First-principles data

crystal; system; method; remark; thermochemical onset at 0 K [eV]
gas-phase dissociative ionization e⁻ + InCl2(Me-amd) → InCl(Me-amd) + Cl⁺ + 2 e⁻; Me-amd: N,N'-dimethylacetamidinato; B2GP-PLYP-D3(BJ)//ωB97X-D3(BJ); not checked against measurements; 16.91
DEA reaction of an isolated Co(NH2) molecule yielding Co⁻ and neutral NH2; -; B2GP-PLYP-D3(BJ)//ωB97X-D3(BJ); not checked against measurements; 1.44
gas-phase ion-pair formation e⁻ + Ir(Me-amd)(CO)2 → Ir(Me-amd)(CO)⁻ (rearranged) + CO⁺ + e⁻; Me-amd: N,N'-dimethylacetamidinato; r²SCAN-D4//ωB97X-D3(BJ); not checked against measurements; 15.63
the gas-phase dissociative electron attachment e⁻ + Mo(MeCp)(NO) → Mo(NO) + MeCp⁻; -; r²SCAN-D4//ωB97X-D3(BJ); "not checked against measurements; a ground state's spin is unsure"; 1.86
the gas-phase dissociative electron attachment e⁻ + BeMe2 → BeMe⁻ + CH3; -; PBE0-D3(BJ)//ωB97X-D3(BJ); not checked against measurements; 3.36
the gas-phase dissociative ionization e⁻ + RuCpMe(CO)2 → RuCpMe(CO) + CO⁺ + 2 e⁻; -; B2GP-PLYP-D3(BJ)//ωB97X-D3(BJ); not checked against measurements; 16.36
CO⁺ + W(CO)4 + 2e⁻ fragmentation channel of gas-phase W(CO)5 under electron impact; -; PBE0-D3(BJ)//ωB97X-D3(BJ); not checked against measurements; 16.00
the gas-phase ion-pair formation e⁻ + SnOI2 → SnI2⁺ (rearranged) + O⁻ + e⁻; -; PBE0-D3(BJ)//ωB97X-D3(BJ); not checked against measurements; 9.69